Simulation summary

Q: What does r2SCAN-D4/SMD//B3LYP-D4 give for the aqueous scission of the indium–nitrogen bond in In(OH)2(H2O)-NHIn(OH)2(H2O) (a molecular model for InN) by HF in the presence of H3O⁺ (1 M pre-complexed etchant, +3 explicit H2O, new metal-ligand bond forms first) (remark: this method missed its lab check; the metal has fewer neighbors than in many solids, so may react far more easily than its film; the metal may hold too few waters; ωB97M-V's barriers on metals are below measured ones; forms with a further bridge, which can be much lower, were left out)?
A: The Gibbs energy barrier at 25 °C (largest rise from the reactants or any minimum reached first) is 66.2 kJ/mol and the log10 of the Eyring rate per bond in s⁻¹ (25 °C, 1 mol/L of preassociated etchant) is 1.2.